Task: estimate the r2SCAN result for B on Al's site next to Si on Al's site in wurtzite AlN in P63mc (charge -1) (remark: such values missed their lab check, which had only other elements).
Answer: initial-state Al 2p BE shift vs. pristine bulk (one atom, 2.5 Å from defect center) -0.08 eV, initial-state Al 2p BE shift vs. pristine bulk (one atom, 2.9 Å from defect center) -0.62 eV, initial-state Al 2p BE shift vs. pristine bulk (one atom, 3.1 Å from defect center) -0.47 eV, initial-state Al 2p BE shift vs. pristine bulk (one atom, 3.6 Å from defect center) -0.94 eV, initial-state Al 2p BE shift vs. pristine bulk (one atom, 3.8 Å from defect center) -0.48 eV and initial-state Al 2p BE shift vs. pristine bulk (one atom, 4.1 Å from defect center) -0.93 eV